Simulation summary

Al2O3 on In3GaZn2O8 (both amorphous), O atom (bonded to 3 Al at 1.74 to 1.84 Å; 2.9 Å from the defect's centre; 1.6 Å into the amorphous Al2O3 from the interface) at an O vacancy with added 2 F (charge 0; 0.7 Å into the amorphous In3GaZn2O8 from the interface) in a stack / HSE06 (remark: one small model of the interface) / intrinsic-atomic-orbital (IAO) charge of O (ground state): -0.92 e